First-principles data

| crystal | symmetry | theory | remark | enthalpy of formation [eV/atom] | experiment |
|---|---|---|---|---|---|
| ZrSn3S8 (zirconium tin sulfide) | Pm, #6 | rev-vdW-DF2 | - | -0.8 | - |
| PbSi2 (lead silicide) | P3m1, #156 | MS2 | doubtful: it includes the strain energy of another functional's geometry | 0.5 | - |
| Na2H2SbCl | Pm | PET-OMat-S (machine-learned potential) | - | -0.6 | - |
| TaW5N6 (tantalum tungsten nitride) | Cm, #8 | r2SCAN | doubtful: it includes the strain energy of another functional's geometry | -0.4 | - |
| Al3PAsSb | Imm2, #44 | PBE | - | -0.4 | - |
| rock-salt vanadium mononitride | - | RPBE | - | -0.8 | formation enthalpy = -52 kcal/mol (298 K) |
| Y2ScInN4 | R3m | r²SCAN+rVV10 | doubtful: it includes the strain energy of another functional's geometry | -1.6 | - |
| Sr4In2PN | Amm2 | MACE-MPA-0 (machine-learned potential) | - | -0.6 | - |
| CsHg4As3 (cesium mercury arsenide) | P4/mmm, #123 | PBE | - | 0.0 | - |
| BaTiS3 | P3m1 | optB88-vdW | - | -1.6 | - |
| Ge2ZrSiO6 | P4/mmm, #123 | LDA | - | -2.2 | - |
| Pb4SSeTe2 | Fmmm, #69 | PET-OMat-S (machine-learned potential) | - | -0.5 | - |
| InSbOF5 | C2/m, #12 | SevenNet-0 (machine-learned potential) | - | -2.1 | - |
| ZnIn4SiN6 | Cm | SevenNet-0 (machine-learned potential) | - | -0.2 | - |
| SnGeSeTe | R3m, #160 | rVV10 | - | -0.3 | - |
| Sn5Pb7Si4 (tin lead silicide) | P3m1, #156 | PET-OMAD-S (machine-learned potential) | - | 0.3 | - |